According to HISS, hydrogen interstitial close to the amorphous Y₂O₃/amorphous SiO₂ interface (2.0 Å into the amorphous SiO2 from interface 1, bonded to 1 O at charge +1, bonded to 1 Si at charge -1) (remark: one site in one model; a metastable level in HSE06; includes a wider rearrangement of the stack; the H stays a proton, with its electrons on the stack's own atoms; not converged with the cell's size; the same calculation in HSE06 missed its lab check) has a defect level (0/-1) above E_V of a-Y₂O₃ of 1.89 eV.
According to r²SCAN, brittle cleavage along a (111) sheet of Hf solutes occupying Al lattice sites in Al (aluminum) (space group Fm3̄m) (3.63 Hf per nm² or 1 per 4 primitive cells of the plane, neutral cell, cut between atomic planes 2.30 Å apart, with Hf in the crystal before cleaving) (remark: estimated from the stress that remains) has a sheet-normal dilatation of 0.21 Å.
At the r²SCAN level, an O atom (bonded to 3 Ga; 3.57 Å from the defect) at an O vacancy (charge 0; the missing O was bonded to 2 Ga and 1 Zn; nearest metals Ga at 1.7 Å, Ga at 1.7 Å, Zn at 2.8 Å, Ga at 3.2 Å and Ga at 3.3 Å) in amorphous In-Ga-Zn-O (In:Ga:Zn = 1:3:2) (remark: such values missed their lab check; a learned potential made the glass) shows a C_Q(¹⁷O) of 6.37 MHz and an EFG tensor asymmetry of 0.13.
At the optB88-vdW//rev-vdW-DF2 level, the reaction Ti(CH3)Cl3* → TiCl3* + CH3* on Al-terminated γ-TiAl(110) precovered with 8.8 H per nm² (1.37 nm² cell) (remark: the same calculation in rev-vdW-DF2 missed its lab check on clean surfaces' barriers) shows a reaction barrier measured from the adsorbed reactant of 0.82 eV, an E_TS − E(gas-phase reactant) of -1.73 eV and a transition-state destabilisation relative to the clean surface, both energies referenced to the gas (positive = less stable) of -0.06 eV.
According to r²SCAN, an In atom (with a share of the trapped electrons; neighbours O at 2.12, 2.19, 2.23 and 2.30 Å; nearest metal In at 2.84 Å; 4.78 Å from the defect) at an O vacancy holding one H (charge -1; as H on metal; the missing O was bonded to 4 In; nearest metals In at 2.0 Å, In at 2.2 Å, In at 2.3 Å, In at 2.6 Å and Zn at 3.5 Å) in amorphous In-Zn oxide (In:Zn = 2:1) (remark: such values missed their lab check, which had only other elements; a learned potential made the glass; it may ionize in a larger cell; metals trap two of the electrons, and in HSE06 such forms are almost never as stable as charge +1) has a ¹¹⁵In nuclear quadrupole coupling constant (C_Q) of -208 MHz and an EFG tensor asymmetry of 0.08.
According to r²SCAN, an H atom (of a hydroxyl; nearest O at 0.998 and 1.71 Å; its O has Zn at 2.00 Å (which has 4 O), Zn at 2.03 Å (3 O), Zn at 2.05 Å (4 O)) at interstitial H (charge -1; as a hydroxyl; nearest metals Zn at 2.4 Å, Zn at 2.4 Å, Zn at 2.4 Å, Zn at 2.7 Å and Ga at 2.9 Å) in non-crystalline Ga-Zn oxide of metal composition Ga:Zn = 1:2 (remark: such values missed their lab check, which had only other elements; a learned potential made the glass; it may ionize in a larger cell; metals trap two of the electrons, and in HSE06 such forms are almost never as stable as charge +1; includes a lasting rearrangement of the glass) has a ²H C_Q of 0.197 MHz and an EFG tensor asymmetry of 0.03.
At the r2SCAN ΔSCF level, an O atom (neighbours Ga at 1.94 Å (which has 5 O), In at 2.14 Å (6 O), Zn at 2.14 Å (4 O), In at 2.17 Å (6 O); 4.0 Å from the defect) at an O vacancy holding one H (charge +1; as H on metal; the missing O was bonded to 2 Ga and 1 Zn; nearest metals Ga at 1.7 Å, Ga at 1.7 Å, Zn at 2.6 Å, Ga at 3.5 Å and Zn at 3.5 Å) in amorphous In-Ga-Zn oxide (In:Ga:Zn = 2:3:1) (remark: not checked against measurements; a learned potential made the glass; includes a lasting rearrangement of the glass; without the cell's charged background, about 0.2 eV higher per unit of positive charge) shows an oxygen 1s core-level binding energy minus its mean value in the film without defects of -0.06 eV.
At the rev-vdW-DF2//r2SCAN+rVV10 level, HNMe2 adsorbed on fluorinated monoclinic ZrO2(001), with 7.5 bridging F per nm² (coverage 0.93 per nm², intact) (remark: not checked against measurements) shows an adsorption energy E_ads (negative = exothermic) of -1.51 eV.
At the r2SCAN-D4//ωB97X-D3(BJ) level, the gas-phase dissociation NbCl4(OtBu) → NbCl3(OtBu) + Cl (remark: not checked against measurements) shows a BDE at 0 K of 3.43 eV.
At the r2SCAN on HSE06 geometries level, the (Hf_Al–Hf_Al) defect complex in alpha-alumina (space group R3̄c) (charge 0, spin 1, about Ci symmetry, nucleus: O with 3 Al at 1.83 to 1.98 Å and 1 Hf at 2.08 Å, 2.08 Å from the atom with the most spin, mean of 2 alike) (remark: the ground state is unsure) shows a net spin within the atom's Voronoi cell of 0.041 electrons.
At the r2SCAN on HSE06 geometries level, the (Ca_Ga–Mn_Ga) defect complex in wurtzite gallium nitride (space group P6₃mc) (charge +1, spin 1, about Cs symmetry, nucleus: Ga with 4 N at 1.88 to 2.08 Å, 3.31 Å from the atom with the most spin, mean of 2 alike) shows a ⁶⁹Ga quadrupolar coupling constant C_Q of 31.2 MHz and a net spin within the atom's Voronoi cell of 0.007 electrons.
According to r2SCAN+rVV10, Siᵢ in MgZnSe₂ (space group P4̄m2) (an ordered alloy) has a Bader charge of the Si atom in charge state +2 of 0.64 e, a Bader charge of the Si atom in charge state +1 of 0.55 e, a Bader charge of the Si atom in charge state 0 of 0.28 e and a Bader charge of the Si atom in charge state -2 of -0.57 e.
According to r²SCAN, PtAl₂ (platinum dialuminide) (space group Fm3̄m) (fluorite-type structure, under a constant hydrostatic tension of 2 GPa, in tension along [111], other stresses relaxed, stress and strain counted from the hydrostatic state) has a ΔH at tensile strain ε = 15% of 121.2 meV per atom.
According to ωB97M-V//ωB97X-D3(BJ), the gas-phase abstraction SiH(N(CH3)2)3 + O → SiH(N(CH2)(CH3))(N(CH3)2)2 + OH has a ΔH of reaction at 298 K of -51.2 kJ/mol, a Gibbs free energy of reaction at 100 °C and 1 bar of -64.6 kJ/mol, a Gibbs free energy of reaction at 200 °C and 1 bar of -68.6 kJ/mol, a Gibbs free energy of reaction at 300 °C and 1 bar of -72.7 kJ/mol and a Gibbs free energy of reaction at 400 °C and 1 bar of -76.9 kJ/mol.
At the RPBE on r2SCAN geometries level, In migration by the vacancy mechanism in ScAl (space group Pm-3m) (starting from In on Sc's site and a vacancy of Sc, whose lowest pair has In moved to Al's site) (remark: not checked against measurements; the host rearranges differently round the pair and the lone vacancy) shows an E_b(solute–vacancy), with E_b > 0 for attraction of 0.24 eV.
At the HSE06 on r2SCAN geometries level, an O atom (bonded to 1 In and 2 Zn; 3.41 Å from the defect) at interstitial H (charge -1; as H on metal; nearest metals In at 1.9 Å, In at 2.0 Å, Zn at 2.3 Å, Zn at 2.8 Å and In at 3.2 Å) in amorphous In-Ga-Zn-O (In:Ga:Zn = 3:1:2) (remark: such values missed their lab check; a learned potential made the glass; usually not the lowest form at this charge) shows a C_Q(¹⁷O) of 3.46 MHz.
At the r2SCAN with HSE06 band edges + a polaron self-interaction correction level, Be_Ge in alpha-quartz germanium dioxide (remark: the host's gap may be too narrow; the carriers probably lie mostly on the host's atoms) shows an E(-1/-2) - E_VBM of 3.68 eV and an E_CBM - E(-1/-2) of 1.81 eV.
According to harmonic transition-state theory on optB88-vdW//rev-vdW-DF2, SiH₃Cl(ads) → SiH₂Cl(ads) + H(ads) on Si-terminated RhSi(011), MnP structure with axes b < a < c, at an Cl precoverage of 8.8 nm⁻² (1.58 nm² cell) (remark: the same calculation in rev-vdW-DF2 missed its lab check on clean surfaces' barriers; the layer rearranges into a higher form than its reference, and a lower one may exist; an adsorbed state may be short-lived) has a log10 of the reverse rate constant in s⁻¹ at 300 °C, per site at unit coverages of 2.5.
At the r2SCAN molecular dynamics level, the recoil ejection of Sr from the surface of bare tetragonal SrTiO3(001), TiO2-ended (kick along the outward normal to the Sr atom, which has 12 Sr-O bonds to the surface and lies 1.85 Å below the highest atom, 1.21 nm² cell at 0 K, one trajectory after a recoil of 21.69 eV) shows a normal kinetic energy of the Sr atom at 139.5 fs of 2.74 eV, a normal kinetic energy of the Sr atom at 160.5 fs of 2.19 eV and a normal kinetic energy of the Sr atom at 184.5 fs of 1.86 eV.
At the GGA-PBEsol level, a 5-atom Fe cluster on bare RuO2(110) (lowest form found, unreacted with the surface) (remark: the same calculation in r2SCAN+rVV10 missed its lab check; rests on an intact structure that is metastable against reacting with the surface; the slab's magnetism may be an artefact) shows an E_b/n relative to isolated adatoms (positive = attractive) of 0.51 eV, a detachment energy of one atom to an isolated adatom of 0.60 eV, an E_f/atom, referenced to the bulk metal of 0.85 eV, a per-atom atomization energy of the supported cluster, to free atoms and the bare surface of 4.80 eV and a splitting energy into 3-atom + 2-atom adsorbed clusters of 0.86 eV.
At the r2SCAN on HSE06 geometries level, the (Nb_Hf–Fᵢ) defect complex in monoclinic hafnium oxide (charge -2, spin 1, about C1 symmetry, nucleus: Nb with 7 O at 2.07 to 2.33 Å, part of the defect and with the most spin) shows a net spin within the atom's Voronoi cell of 1.425 electrons.
At the RPBE level, diffusion of the F interstitial or interstitialcy in bulk rock-salt TiN (remark: not checked against measurements) shows a migration energy of 0.94 eV.
At the RPBE level, boundary diffusion of Co in hcp Ru along the (112̄3)[11̄00] symmetric tilt boundary (remark: the same calculation in r2SCAN missed its lab check; may depend on the cell's width) shows an E_a along [112̄2̄], with any defect formation energy included of 2.31 eV, a change in diffusion activation energy from bulk to boundary (direction of lowest activation energy) of -3.04 eV and an activation energy in the easiest direction minus the bulk value, plus the segregation energy of -3.29 eV.
According to LAK on r2SCAN geometries, an H atom (neighbours Zn at 1.67 Å (which has 3 O), Zn at 1.70 Å (3 O); nearest O at 2.47 and 2.49 Å) at an O vacancy holding one H (charge 0; as H on metal; the missing O was bonded to 2 Ga and 2 Zn; nearest metals Zn at 1.7 Å, Zn at 2.0 Å, Ga at 2.2 Å, Ga at 2.4 Å and Zn at 3.4 Å) in non-crystalline InGaZnO₄ (remark: not checked against measurements; a learned potential made the glass; this form is never the stable one in HSE06) has a ¹H Fermi contact hyperfine coupling of 11.4 MHz, a principal value of A(¹H) with the smallest magnitude of 10.0 MHz, a ¹H hyperfine coupling tensor principal component (intermediate in magnitude) of 10.8 MHz and a ¹H A-tensor principal value (largest by absolute value) of 13.5 MHz.
According to r2SCAN on r2SCAN+rVV10 geometries, intact adsorbed tBuNHNH2 on adsorbate-free Cu (111) facet (coverage 1.14 per nm²) has a Φ (with adsorbate) of 3.05 eV.
At the r2SCAN+rVV10 with HSE06 band edges level, N_Te in zinc-blende cadmium telluride (space group F4̄3m) (with the pure elements as reservoirs) (remark: not checked against measurements) shows a defect formation energy at mid-gap of 2.96 eV and a preferred defect charge q with the electron chemical potential at mid-gap of -1 e.
According to B2GP-PLYP-D3(BJ)//ωB97X-D3(BJ), gaseous NbF4(NHtBu) (name: (tert-butylamido)tetrafluoroniobium) (remark: not checked against measurements; the ion is at best metastable) has a first adiabatic ionization energy of 9.08 eV.
According to HSE06 ΔSCF on r2SCAN geometries, Mg on C's site next to Sn on C's site in C (space group Fd-3m) (charge 0, atom: Sn with 6 C at 1.97 to 2.32 Å and 1 Mg at 2.26 Å, part of the defect) (remark: such values missed their lab check, which had only other elements; one k-point can split like atoms by about 0.3 eV) has a Sn 3d binding energy minus that of tin substituting for carbon in charge state 0 of -0.06 eV.
According to ωB97X-D3(BJ), the gas-phase protolysis Ta(OH)F4 + H2O → Ta(OH)2F3 + HF has a S(TS) − S(separated reactants) at 298 K and 1 bar on the singlet spin surface of -148.9 J/(mol K) and a vibrational zero-point component of Δ‡H on the singlet PES referenced to the separated reactants of 6.0 kJ/mol.
At the r2SCAN on r2SCAN+rVV10 geometries level, a Si atom (in C3H9Si; bonded to 3 C, and to F of the surface) of reacted SiMe3Cl (split into C3H9FSi (with F from the slab, with no bond to the surface) and Cl (on In)) on fluorinated bixbyite In₂O₃(111) slab with 3.4 bridge-site F atoms per nm² of surface (coverage 0.56 per nm²) (remark: other products may be lower) shows a ground-state QTAIM charge of Si of 2.89 e, a Bader charge on Si in the core-hole state, including the charge of the hole of 2.10 e and a screening electrons gained by the adsorbate with the core hole (Bader count, which overstates charge transfer) of 0.20.
According to BEEF-vdW on rev-vdW-DF2 geometries, an ordered monolayer of the amine C4H11N (R-NH2 → RNH2*, R = butyl) on clean RuAl(110) (3.99 molecules per nm², 1 per cell) (remark: this kind of calculation missed its lab check; r2SCAN+rVV10's magnetism here may be an artefact; such changes were mostly too negative) has an overlayer-induced change in work function ΔW of -2.56 eV.
According to HSE, Cu on Si's site in Si2N2O (space group Cmc21) (net spin 1 μB at charge -2 and 0 μB at charge -3) (remark: such barriers missed their lab check, and real ones can be far lower) has an E_b,n (classical, CC diagram, q = -2 before capture) of 0.03 eV and a Marcus barrier for electron capture in charge state -2 of 0.01 eV.